DFT results

When Cr3Si-type OsMo3 is calculated with DFT-PBEsol, the lowest q = 0 optical phonon frequency ν_opt (minus sign if imaginary) is 92.11 1/cm.

When TaRuSn2O6 (space group Fm-3m) is calculated with SevenNet-l3i5 (machine-learned potential), the lowest q = 0 optical phonon frequency ν_opt (minus sign if imaginary) is -139.8 1/cm.